Calculated properties

r2SCAN meta-GGA gives the Σ9 (552)/(-1-12)[1-10] asymmetric tilt grain boundary in CsCl-type NiAl (remark: not checked against measurements; the cut leaves faces that lie above the crystal's plain ones; may depend on the cell's size) a work of separation of 3.31 J/m². RPBE gives the fluorite CoSi2(111)/CoSi2(111) interface (Si termination on both sides) with 8.2 × 10¹⁴ H atoms/cm² (bottom-to-top order, close-packed directions parallel, both leads aligned) (remark: the same calculation in r2SCAN missed its lab check; an idealized interface) a work of separation (at the weakest cut) of 1.75 J/m². r2SCAN meta-GGA predicts that the Σ49 (853)[-111] symmetric tilt grain boundary in bcc Ta (remark: not checked against measurements) has a work of separation of 4.59 J/m². GGA-PBEsol gives the Σ11 (7 7 10)/(1 1 14)[1-10] asymmetric tilt grain boundary in bcc Mo (remark: not checked against measurements) a work of separation of 4.84 J/m². GGA-PBEsol predicts that the Σ77 (8-23)[11-2] symmetric tilt grain boundary in fcc Rh (remark: not checked against measurements; a lower structure may exist; may depend on the cell's size) has a work of separation of 4.40 J/m². r2SCAN meta-GGA gives the fcc Cu(111)/Cu(111) interface with 12 × 10¹⁴ N atoms/cm² between the two sides (order bottom → top, close-packed rows parallel, leads in twin relation) (remark: this method missed its lab check; an idealized interface; the parted faces rebuild; a lower structure may exist) a work of separation (at the weakest cut) of 1.80 J/m². GGA-PBEsol predicts that the Σ55 (756)[11-2] symmetric tilt grain boundary in bcc Nb (remark: not checked against measurements; the work of separation may be too high) has a work of separation of 4.00 J/m². RPBE predicts that the WC-type WC (41-51) twin boundary (remark: not checked against measurements) has a work of separation of 3.66 J/m². r2SCAN meta-GGA gives the fcc Ir(111)/Ir(111) interface with 6.9 × 10¹⁴ Cl atoms/cm² between the two sides (bottom-to-top order, close-packed directions parallel, both leads aligned) (remark: this method missed its lab check; an idealized interface) a work of separation (at the weakest cut) of 1.52 J/m². RPBE predicts that the Σ5 (001) twist grain boundary in bcc Fe (remark: not checked against measurements; the cut leaves faces that lie above the crystal's plain ones) has a work of separation of 3.14 J/m². r2SCAN meta-GGA predicts that the Σ61 (954)[-111] symmetric tilt grain boundary in fcc Al (remark: not checked against measurements) has a work of separation of 1.54 J/m². GGA-PBEsol predicts that the interface between two L1_2-Al3Sc(111) slabs with 3.5 interfacial C atoms per nm² (bottom-to-top order, close-packed directions parallel, both leads aligned) (remark: the same calculation in r2SCAN missed its lab check; an idealized interface; a lower structure may exist) has a work of separation (at the weakest cut) of 2.56 J/m².